Calculated properties

r2SCAN ΔSCF predicts that a Hf atom (bonded to 6 O at 1.96 to 2.23 Å; 3.0 Å into the monoclinic HfO2(010) from the electrode's outer plane) in a stack of TiN(001)/m-HfO2(010)/TiN(001) (+7.5 O/nm²) (remark: atoms' shifts narrowly missed their lab check; one small model of the interface; the oxide's binding energies are probably too high) has a Hf 4f BE shift vs. HfF4(g) (solid from E_F, gas from E_vac) of -8.92 eV.
LAK ΔSCF on r2SCAN geometries gives a Hf atom (bonded to 5 O at 2.03 to 2.33 Å and 2 W at 3.04 to 3.18 Å; 2.6 Å into the monoclinic HfO2(010) from the electrode's outer plane) in a stack of monoclinic HfO2(010) between W(110) electrodes (remark: atoms' shifts narrowly missed their lab check; one small model of the interface; a final state screened by an electron from the metal, up to 1 eV under the poorly screened one; the oxide's binding energies are probably too high) a Hf 4f BE shift vs. HfF4(g) (solid from E_F, gas from E_vac) of -9.32 eV.
LAK ΔSCF on r2SCAN geometries predicts that a Hf atom (bonded to 5 O at 2.01 to 2.27 Å and 1 Al at 3.02 Å; 2.6 Å into the amorphous HfO2 from the electrode's outer plane) in a stack of amorphous HfO2 between Ti3AlC(001) electrodes (remark: atoms' shifts narrowly missed their lab check; one small model of the interface; the stack's own moments are left out; a final state screened by an electron from the metal, up to 1 eV under the poorly screened one; the oxide's binding energies are probably too high) has a Hf 4f BE shift vs. HfF4(g) (solid from E_F, gas from E_vac) of -8.60 eV.